Simulation summary

crystal & space group & case & method & calculated band gap E_g [eV] \\
\hline
TaW6Mo & P2/m & +1% biaxial strain in the (001) plane & PBEsol & 0.00 \\
SnPtS₄ & - & 2D form, biaxial strain ε_∥ = +2.4% & HSE06@PBE & 2.20 \\